| crystal | case | theory | Ba charge in Knizia's intrinsic atomic orbital scheme [e] | intrinsic atomic orbital (IAO) charge of the NO3 ligand [e] | average H2O ligand charge (IAO) [e] | hydroxide ligand IAO charge [e] | highest IAO charge on any H atom [e] |
|---|---|---|---|---|---|---|---|
| aqueous [Ba(NO3)(OH)(H2O)7] | roughly tricapped trigonal prismatic, singlet, ligand bound by 1 O; ligand, in any protonation state: nitrate | ωB97M-V/SMD//B3LYP-D4 with no outer waters | 1.83 | -0.91 | -0.05 | -0.58 | 0.425 |